First-principles data

[r²SCAN] m-HfO2, substitutional osmium impurity at the hafnium site, net spin moment: 3 μB for charge +1, 2 μB for charge 0 (remark: the host also self-traps holes; such barriers missed their lab check, and real ones can be far lower): classical hole capture barrier at charge 0 from the configuration coordinate diagram = 0.66 eV, Marcus barrier for hole capture in charge state 0 = 0.58 eV